Calculated properties

ScHfCo2 intermetallic (space group P4/mmm), neutral Hf_Co center, 32-atom cell by r2SCAN+rVV10 → D(E) averaged from about 0.4 eV below to about 0.4 eV above EF 0.454 states/eV per atom, degree of spin polarisation around EF 49.52 %, total spin moment ms of the cell 10.18 μ_B, maximum atom-resolved spin moment 1.233 μ_B